When hexagonal Te2Ti6Zn in P-62m is calculated with SG4, the formation energy per atom is -0.44 eV atom⁻¹. When Cs2KZrOCl5 in I4mm is calculated with r2SCAN meta-GGA, the cell volume per atom is 31.0 Å^3/atom. We ran r2SCAN meta-GGA on tetragonal SbTeY2 in P4/mmm and found that its cell volume per atom is 29.5 Å^3/atom. When triclinic ordered Cu2ZnSiSe2.5S1.5 in P1 ([001]–[100] shear strain: +6.75%) is calculated with GGA-PBEsol (remark: without LO-TO splitting), the top zone-centre optical mode is 469 cm^-1. We ran MACE-MPA-0 (machine-learned potential) on VZnGa2 in P4/mmm and found that its C44 is 46.53 GPa, its Hill-averaged Poisson ratio is 0.304, its longitudinal acoustic velocity (polycrystalline average) is 4.762 km/s, its transverse wave speed c_T in a polycrystalline solid is 2.526 km/s and its Debye temperature (elastic) is 345.0 K. We ran r2SCAN+D3(BJ) on Hf3S2Se2Te2 in P3m1 and found that its calculated electronic band gap is 0.00 eV. When cubic NbPbRh in F-43m is calculated with WC, the hole effective mass (harmonic mean over directions) is 0.417 m_e. We ran mTASK on monoclinic HgPbSeTe in Cm (remark: doubtful) and found that its m_e* is 0.52 m_e.